bare C54-TiSi2(001), reaction HfCpCl3 → HfCl3* + C5H5* (HfCpCl3 = trichloro(cyclopentadienyl)hafnium), 1.57 nm² cell
functional: r²SCAN+rVV10
remark: other bonds change too; the slab has a lower form
Hf-C interatomic distance at the TS geometry (min. of 5 bonds broken in the reaction): 2.75 angstrom
longest of the 5 scissile Hf–C bond lengths in the TS geometry: 4.76 angstrom
lower limit of the transition-state imaginary frequency: 89 cm^-1